Simulation summary

1. CrB-type YCo(010) [Cmcm]: r2SCAN (remark: on (010), O next to Y, H to Co and Y) r2SCAN energy of H2O fragments coadsorbed on neighboring sites -2.90 eV
2. Ta6W3Ru(10-2) [P21/m]: r2SCAN (remark: on (10−2), O next to Ta and W, H to Ta) r2SCAN energy of H2O fragments coadsorbed on neighboring sites -2.86 eV
3. Hf2Ti3Ge4 [P21/c], (100) surface: r2SCAN (remark: on (100), O next to Hf and Ti, H to Ge and Hf) r2SCAN energy of H2O fragments coadsorbed on neighboring sites -2.13 eV
4. Hf8C4N3(010) [C2/m]: r2SCAN (remark: on the Hf2CN side of (010), O next to Hf, H to C) r2SCAN energy of H2O fragments coadsorbed on neighboring sites -1.82 eV